Within r²SCAN ΔSCF on r²SCAN+rVV10 geometries, a C atom (bonded to 3 C; 3.0 Å above the adsorbate-free surface's top heavy atom) of intact adsorbed Mg(EtCp)2 on hydroxylated α-Al2O3(0001) surface with 15.3 bridging OH groups per nm² (coverage 0.73 × 10¹⁴ cm⁻²) (remark: not checked against measurements; partly dissociated, with a bond stretched by over 18%) is found to have a core-level C 1s binding-energy shift (relative to C bonded to 3 C and Mg in gaseous Mg(EtCp)2) of -2.83 eV, an initial-state part of the C 1s shift (relative to C bonded to 3 C and Mg in gaseous Mg(EtCp)2) of -1.87 eV and a final-state (screening) part of the C 1s shift (relative to C bonded to 3 C and Mg in gaseous Mg(EtCp)2) of -0.96 eV.
the reaction Ti(N(CH3)2)2Cl2* → Ti(N(CH3)2)2Cl* + Cl* on Al-terminated Al3Ti(110) precovered with 8.6 C per nm² (slab area 1.4 × 10⁻¹⁴ cm² per cell) was studied in harmonic transition-state theory on RPBE//rev-vdW-DF2 (remark: the surface itself rearranges; the layer rearranges into a lower form than its reference; it may split as it lands; the layer has a lower arrangement that the search missed; the barrier may be too high, as the path starts above the reactants' lowest state; counts from the reactant's rearranged layer; may include a further rebuilding of the surface; the barrier may be too low, as DFT didn't follow the whole path), where its log10(kf/s⁻¹) at 200 °C equals 10.1, its log10(kf/s⁻¹) at 300 °C equals 10.7 and its log10(kf/s⁻¹) at 400 °C equals 11.0.
A complex of tungsten at the molybdenum position and oxygen at the sulfur position in molybdenite (MoS2) (P63/mmc) (2H polytype, at the measured lattice, charge 0, atom: Mo with 1 O at 2.08 Å and 5 S at 2.39 to 2.41 Å, 2.1 Å from the defect) was studied in r²SCAN ΔSCF (remark: such values missed their lab check, which had only other elements), where its Mo 3d XPS chemical shift relative to the defect-free host equals 0.22 eV, its Mo 3d BE shift due to initial-state effects, relative to the perfect lattice equals 0.23 eV and its screening contribution to the Mo 3d binding-energy shift with respect to the pristine crystal equals -0.01 eV.
A complex of interstitial hydrogen and silicon at the gallium position in zinc-blende GaAs (F-43m) (charge +1, spin 1/2, about C3v symmetry, nucleus: As with 1 H at 1.86 Å and 3 Ga at 2.43 Å, with the most spin) was studied in r²SCAN on HSE06 geometries (remark: this charge is never the stable one; the isotropic part lacks core polarization; in a test radical the isotropic part was over 25% off the all-electron value), where its ⁷⁵As isotropic hyperfine coupling constant a_iso equals 150 MHz and its ⁷⁵As dipolar hyperfine coupling A_dip (A∥ = A_iso + 2A_dip) equals 190 MHz.
Within PBEsol ΔSCF on r²SCAN+rVV10 geometries, a surface Zr atom (bonded to 6 O, and to Cl of the adsorbate; 1.5 Å below the adsorbate-free surface's top heavy atom; one of 2 alike) beside intact adsorbed SiHCl3 on (-111)-oriented monoclinic ZrO2 after surface hydroxylation (4.5 × 10¹⁴ OH/cm² in bridging sites) (coverage 0.75 × 10¹⁴ cm⁻²) (remark: its lab check passed, but had no case like this; at best metastable, as a reacted form is lower; a bond of the surface opens; less sure for a transition metal in a compound) is found to have a ΔEB(Zr 3d5/2) relative to the substrate line of 0.16 eV.
Within r²SCAN, an O atom (bonded to 2 In and 1 Zn; 2.90 Å from the defect) at an O vacancy holding one H (charge +1; as H on metal; the missing O was bonded to 2 In and 2 Zn; nearest metals Zn at 1.9 Å, In at 2.2 Å, In at 2.3 Å, Zn at 2.7 Å and In at 3.8 Å) in amorphous In-Zn oxide (In:Zn = 5:1) (remark: not checked against measurements; a learned potential made the glass; without the cell's charged background, about 0.2 eV higher per unit of positive charge; with the core hole its sign may differ) is found to have an initial-state oxygen 1s core-electron binding energy minus its mean value in the film without defects of -0.42 eV and a ΔEB(O 1s, initial state) with respect to the same site in the defect-free cell of 0.09 eV.
Within HSE06 on r²SCAN geometries, an O atom (bonded to 2 In and 1 Ga at 1.81 to 2.16 Å) in amorphous In-Ga-Zn oxide (In:Ga:Zn = 3:2:1) (defect-free, quenched sample 3) (remark: such values missed their lab check; a learned potential made the glass) is found to have a ¹⁷O NMR quadrupolar coupling parameter C_Q of 5.60 MHz.
Within HSE06 on r²SCAN geometries, an O atom (bonded to 3 Ga; 3.10 Å from the defect) at an O vacancy holding one H (charge +1; as H on metal; the missing O was bonded to 3 Ga; nearest metals Ga at 1.9 Å, Ga at 1.9 Å, Ga at 2.2 Å, Ga at 3.2 Å and Ga at 3.4 Å) in Ga2O3 in the amorphous phase (remark: such values missed their lab check; a learned potential made the glass) is found to have a ¹⁷O NMR quadrupolar coupling parameter C_Q of 5.23 MHz.
One impact of a neutral 50 eV Kr atom on p(2×2) asymmetric-dimer model of clean Si(100) (incidence: normal, aim offset: 0.1 Å from the highest Si, impact parameters: 0.10 Å (Si, top) and 1.82 Å (Si, 1.4 Å below top), slab: 0 K, depth origin: highest host atom (negative = above)) was studied in r²SCAN molecular dynamics (remark: one trajectory, not a mean), where its projectile KE after 36.1 fs equals 12.90 eV, its projectile KE after 49.1 fs equals 9.46 eV, its projectile KE after 118.4 fs equals 1.95 eV, its projectile KE after 241.8 fs equals 0.93 eV, its projectile KE after 367.8 fs equals 0.18 eV and its projectile KE after 535.8 fs equals 0.24 eV.
An O atom (bonded to 3 Ga; 3.61 Å from the defect) at interstitial H (charge -1; as H on metal; nearest metals Ga at 1.7 Å, Ga at 1.8 Å, Ga at 2.7 Å, Ga at 3.2 Å and Ga at 3.2 Å) in amorphous InGaO_x (In/Ga = 1/5) was studied in LAK on r²SCAN geometries (remark: such values missed their lab check; a learned potential made the glass; usually not the lowest form at this charge), where its ¹⁷O NMR quadrupolar coupling parameter C_Q equals 4.78 MHz.
Within LAK on r²SCAN geometries, an O atom (bonded to 3 In and 1 Ga; 3.02 Å from the defect) at an O vacancy holding two H (charge +2; as one H on metal and a hydroxyl; the missing O was bonded to 2 Ga and 1 Zn; nearest metals Ga at 1.8 Å, Zn at 1.9 Å, Ga at 2.8 Å, Ga at 3.2 Å and In at 3.5 Å) in amorphous In-Ga-Zn-O (In:Ga:Zn = 10:1:1) (remark: such values missed their lab check; a learned potential made the glass) is found to have a ¹⁷O NMR quadrupolar coupling parameter C_Q of -2.14 MHz.
Ir(CH2CHCH2)(CO)3* dissociation into Ir(CH2CHCH2)(CO)2* and CO* on Ir(111) with 5.6 preadsorbed NH per nm² (slab area 1.61 × 10⁻¹⁴ cm² per cell) was studied in RPBE//rev-vdW-DF2 (remark: the layer has a lower arrangement that the search missed; the layer rearranges into a higher form than its reference, and a lower one may exist; the search may have missed a lower arrangement of the layer; the clean surface's value is doubtful; it binds differently on the clean surface), where its change in transition-state energy from the clean surface, with both energies relative to the gas equals 1.39 eV.
H2 adsorbed on Si-terminated PtSi(011) (b < a < c) precovered with 15.8 Si nm⁻² (slab area 1.58 × 10⁻¹⁴ cm² per cell) was studied in r²SCAN+rVV10//rev-vdW-DF2 (remark: the same calculation in rev-vdW-DF2 missed its lab check on clean surfaces; the search may have missed a lower arrangement of the layer), where its ΔE_ads (negative for stable adsorption) equals -0.06 eV.
A C atom (in C2H6ClSi; bonded to 3 H and Si; one of 2 alike) of reacted SiMe3Cl (split into C2H6ClSi (on C) and CH3 (on C)) on clean, symmetrically dimerized (2×1) diamond(100) surface (coverage 0.99 × 10¹⁴ cm⁻²) was studied in r²SCAN+rVV10 (remark: other products may be lower), where its C–H bond length equals 1.09 Å, its C–Si bond length equals 1.86 Å and its perpendicular height above the outermost heavy atom of the adsorbate-free substrate equals 2.5 Å.
Within PBE0-D3(BJ)/SMD//B3LYP-D4, the aqueous reaction H2O2 + Si(OH)3(NHSi(OH)3) → Si(OH)3(NH2) + Si(OH)3(OOH) (undissociated molecules at 1 mol/L in pure water, no explicit solvent) (remark: checked against only a few measurements) is found to have a ΔrG(25 °C) of -12.1 kJ mol⁻¹.
the reaction Co(Me-amd)2* → Co(Me-amd)* + Me-amd* on Si-terminated CoSi2(111) precovered with 6.1 Co per nm² (1.49 nm² cell, Me-amd: N,N'-dimethylacetamidinate) was studied in optB88-vdW//rev-vdW-DF2 (remark: the same calculation in rev-vdW-DF2 missed its lab check on clean surfaces' barriers; the barrier may be too high, as the path starts above the reactants' lowest state; DFT didn't follow the whole path), where its activation energy from the adsorbed reactant equals 0.87 eV and its saddle-point energy with respect to the gaseous reactant equals -3.27 eV.
an extra Ni atom in PSG with P:Si = 1:8 (charge -1, Fermi level at the gap centre, ⟨lowest-energy site⟩ averaged over the simulation cells) was studied in PBEsol on r²SCAN geometries (remark: not checked against measurements; the glass is a bond-switching model), where its E_sol vs. bulk Ni equals 3.63 eV and its solution energy relative to an isolated Ni atom equals -1.83 eV.
Within r²SCAN, a complex of hafnium at the yttrium position and calcium at the yttrium position in cubic Y2O3 (charge state 0, Y site with 6 O neighbours at 2.25–2.33 Å and Y site with 6 O neighbours at 2.28 Å) (remark: such values missed their lab check, which had only other elements) is found to have an initial-state Y 3d BE shift vs. pristine bulk (one atom, 3.0 Å from defect center) of 0.02 eV, an initial-state Y 3d BE shift vs. pristine bulk (one atom, 3.3 Å from defect center) of 0.09 eV, an initial-state Y 3d BE shift vs. pristine bulk (one atom, 4.6 Å from defect center) of -0.15 eV and an initial-state Y 3d BE shift vs. pristine bulk (one atom, 5.2 Å from defect center) of -0.14 eV.
Within HSE06 on r²SCAN geometries, cubic BN (F-43m) doped with Se on 1.56% of the N sites (1.3×10²¹ cm⁻³) (periodically doped with neutral impurities, r2SCAN cell parameters from before doping, excluding SOC) (remark: not checked against measurements) is found to have an EF − EC (undoped host with the same number of electrons in jellium) of 0.505 eV.
Within r²SCAN, an In atom (with a share of the trapped electrons; neighbours O at 2.18, 2.24 and 2.33 Å; nearest metal Zn at 3.04 Å; 1.95 Å from the defect) at an O vacancy holding one H (charge -1; as H on metal; the missing O was bonded to 3 In; nearest metals In at 1.9 Å, In at 2.2 Å, In at 2.2 Å, Zn at 3.5 Å and Zn at 3.5 Å) in amorphous In-Ga-Zn oxide (In:Ga:Zn = 3:1:2) (remark: not checked against measurements; a learned potential made the glass; it may ionize in a larger cell; metals trap two of the electrons, and in HSE06 such forms are almost never as stable as charge +1; includes a lasting rearrangement of the glass; without the cell's charged background, about 0.2 eV higher per unit of positive charge; with the core hole its sign may differ) is found to have an initial-state indium 1s core-electron binding energy minus its mean value in the film without defects of -0.02 eV and a ΔEB(In 1s, initial state) with respect to the same site in the defect-free cell of -0.17 eV.
Within ωB97M-V//r²SCAN+rVV10, Si2Cl6 on GaN(0001) with 75% of top Ga sites capped by NH2 and 25% by NH3 (associative (non-dissociative) adsorption at 0.95 nm⁻²) (remark: not checked against measurements; the slab has an unscreened polarization field; at best metastable, as a reacted form is lower in r2SCAN+rVV10) is found to have a binding energy to the surface (negative if bound) of -0.59 eV.
Within ωB97M-V/SMD//B3LYP-D4, the first transition state in the aqueous cleavage of the Sc-O bond of Sc(OH)2(H2O)-OSi(OH)3 (a cluster model of a silicate of Sc) by H3PO4 (3 further explicit waters, etchant at 1 mol/L, a path on which the metal first binds the new group; at this point: Sc-O forms) is found to have a WBI(Sc–O_leaving) of 0.79, a q_IAO(central Sc) of 1.42 e, a leaving-oxygen IAO charge of -0.96 e and a Wiberg bond index of the forming Sc–O bond of 0.12.
Within r²SCAN with HSE06 band edges, interstitial chlorine in rhombohedral LaAlO3 (R-3c) (optimal growth conditions for doping, Cl at -1.27 eV on a chemical-potential scale where the pure element is 0) (remark: a lower state may be missing; not converged with the cell's size; not checked against measurements) is found to have a charge-state 0 formation energy (EF at the VB maximum) of 8.37 eV.
A gain peak (mostly the scissor of NH2 bonded to Si) in the infrared difference spectrum (after less before, reacting groups only, field normal to the surface, 20 cm-1 line width) of the step N-H* + Ru(EtCp)(dmpd) → N-Ru(EtCp)* + Hdmpd (dmpd = 2,4-dimethylpentadienyl) on β-Si3N4(0001) covered with NH2 (6.0 nm⁻²) and NH (6.0 nm⁻²) (computational cell 1.5 nm² in area) was studied in r²SCAN+rVV10 (remark: not checked against measurements; the product may have lower forms), where its IR intensity gained per cell (single-line equivalent at equal height) equals 9.3 km/mol.
Within DD-r²SCAN, N on O's site next to Ta on Hf's site in monoclinic HfO2 (P21/c) (in its lowest form at each charge) (remark: the pair may not be bound; its two charges lie on unlike sites or axes; not checked against measurements) is found to have a (3+/0) thermodynamic transition level above the valence band edge of 1.82 eV, a dε(+3/0)/dP, referenced to the VBM of -3 meV/GPa and a d[EC − ε(+3/0)]/dP of 11 meV/GPa.
Within PBEsol on r²SCAN geometries, niobium at the titanium position in Ti5Si3 (P63/mcm) (most stable of the symmetry-inequivalent sites, chemical-potential limits from the pure elements or the onset of spontaneous vacancies, other compounds neglected) (remark: not checked against measurements) is found to have a defect formation energy of dissolved Nb, Ti-rich chemical potentials, bulk Nb reference of 0.24 eV and a defect formation energy of dissolved Nb, Si-rich chemical potentials, bulk Nb reference of -1.10 eV.
F on O's site next to F on O's site in α-quartz GeO2 (P3121) (charge -1, spin 1/2, about C1 symmetry, nucleus: F with 1 Ge at 1.73 Å, part of the defect, 2.58 Å from the atom with the most spin) was studied in DD-PBE0 on HSE06 geometries (remark: this charge is never the stable one), where its ¹⁹F isotropic hyperfine interaction A_iso equals 357 MHz, its ¹⁹F dipolar hyperfine coupling T (A∥ = A_iso + 2T) equals 30.9 MHz and its atomic spin population (Voronoi partitioning) equals 0.043 electrons.
Within r²SCAN+rVV10 on rescaled r²SCAN geometries, the V_Zr–C complex in ZrB2 (P6/mmm) (remark: not checked against measurements) is found to have a log10 of the vacancy-to-host-atom ratio at which half of the carbon is trapped at 100 °C of -18.1, a log10 of the vacancy-to-host-atom ratio at which half of the carbon is trapped at 400 °C of -10.7 and a log10 of the vacancy-to-host-atom ratio at which half of the carbon is trapped at 800 °C of -7.3.
a-SnO2:H_i (avg. over sites) was studied in HSE06 + transition-state theory with r²SCAN prefactors (remark: a learned potential made the glass; not checked against measurements; only 6 of 18 sites gave a value; in r2SCAN it would probably ionise first at some sites), where its log10 of the hop rate (s⁻¹) for the lowest-barrier H jump between metal atoms, charge state -1, 100 °C equals 2.0, its log10 of the hop rate (s⁻¹) for the lowest-barrier H jump between metal atoms, charge state -1, 250 °C equals 5.1 and its log10 of the hop rate (s⁻¹) for the lowest-barrier H jump between metal atoms, charge state -1, 400 °C equals 6.8.
Within DD-r²SCAN, As on Ge's site next to Ga on Ge's site in diamond-cubic Ge (Fd-3m) (in its lowest form at each charge) is found to have a lowest principal elastic dipole moment at charge 0 (positive sign: defect expands the lattice) of 0.4 eV, an intermediate eigenvalue of the elastic dipole tensor in charge state 0 (positive for lattice expansion) of 0.7 eV and a largest principal value of the elastic dipole tensor in charge state 0 (positive for lattice expansion) of 0.7 eV.
An O atom (neighbours In at 2.01 Å (which has 5 O), In at 2.08 Å (5 O), In at 2.13 Å (6 O); 3.47 Å from the defect) at an O vacancy holding one H (charge +1; as H on metal; the missing O was bonded to 2 In and 1 Zn; nearest metals Zn at 1.8 Å, In at 2.1 Å, In at 2.6 Å, In at 3.7 Å and Zn at 3.8 Å) in amorphous InZnO_x (In/Zn = 2/1) was studied in LAK on r²SCAN geometries (remark: such values missed their lab check; a learned potential made the glass; includes a lasting rearrangement of the glass), where its ¹⁷O NMR quadrupolar coupling parameter C_Q equals 4.47 MHz and its quadrupolar asymmetry equals 0.84.
An O atom (of a hydroxyl; neighbours Ga at 1.90 Å (which has 5 O), In at 2.22 Å (6 O), In at 2.54 Å (4 O); H at 0.977 Å; 0.98 Å from the defect) at interstitial H (charge -1; as a hydroxyl; nearest metals Ga at 2.3 Å, In at 2.7 Å, In at 2.8 Å, In at 3.1 Å and Ga at 3.2 Å) in amorphous In-Ga-Zn-O (In:Ga:Zn = 2:3:1) was studied in r²SCAN (remark: such values missed their lab check; a learned potential made the glass; it may ionize in a larger cell; metals trap two of the electrons, and in HSE06 such forms are almost never as stable as charge +1), where its ¹⁷O NMR quadrupolar coupling parameter C_Q equals -6.18 MHz and its quadrupolar asymmetry equals 0.56.